1. DyNiBi (F$\bar{4}$3m), (100) facet, outermost layer DyBi, subsurface Ni, from the bulk band edges: DFT (r2SCAN) (remark: 4f levels left out) ionization potential 3.4 eV
2. MnFeS$_{2}$ (P$\bar{4}$m2): r2SCAN+rVV10 layer thickness between outermost nuclei 2.55 Å, layer strain when freed -1.7 %, layer spacing in the crystal 4.77 Å, shortest contact between layers 3.64 Å
3. Sc$_{3}$Te$_{4}$ (R3m): r2SCAN+rVV10 layer strain when freed 0.0 %, layer spacing in the crystal 13.67 Å, shortest contact between layers 4.13 Å
4. NiMnF$_{6}$ (R$\bar{3}$): r2SCAN+U volume 11 Å³ per atom